Calculated properties

We ran r2SCAN on TiMn$_6$Ge$_6$ (space group No. 191) and found that its colour CIELAB (L*) is 78, its colour CIELAB (a*) is 1, its colour CIELAB (b*) is 4 and its colour CIELAB (C*) is 5.

We ran r2SCAN on K2TaTe3O12 (space group R-3m) and found that its colour CIELAB (L*) is 31, its colour CIELAB (a*) is -2, its colour CIELAB (b*) is -8 and its colour CIELAB (C*) is 8.

We ran r2SCAN on Ag$_7$In$_4$Ga (space group No. 12) and found that its colour CIELAB (L*) is 89, its colour CIELAB (a*) is 0.00, its colour CIELAB (b*) is 0.00 and its colour CIELAB (C*) is 0.00.

When Nb$_2$V$_3$B$_6$ (space group No. 65) is calculated with r2SCAN, the colour CIELAB (L*) is 77, the colour CIELAB (a*) is 1, the colour CIELAB (b*) is 3 and the colour CIELAB (C*) is 3.